Simulation summary

Rh2BeZn (space group P4/mmm) by DFT (PBEsol) => intrinsic (phonon-limited) resistivity along the easy transport direction at 300 K 7.58 uOhm cm, maximum-to-minimum directional resistivity ratio 1.33, phonon-limited electrical resistivity at 77 K from the Ziman formula 1.20 uOhm cm, temperature coefficient of resistivity (TCR) due to electron-phonon scattering at 300 K 0.37 % per K, electron mean free time in the Drude model at 300 K 11.6 fs, PBEsol plasma energy 7.15 eV
CaThB2N2 (space group Amm2) by DFT (PBEsol) => intrinsic (phonon-limited) resistivity along the easy transport direction at 300 K 19.04 uOhm cm, maximum-to-minimum directional resistivity ratio 4.00, phonon-limited electrical resistivity at 77 K from the Ziman formula 2.03 uOhm cm, temperature coefficient of resistivity (TCR) due to electron-phonon scattering at 300 K 0.48 % per K, electron mean free time in the Drude model at 300 K 10.1 fs, PBEsol plasma energy 3.98 eV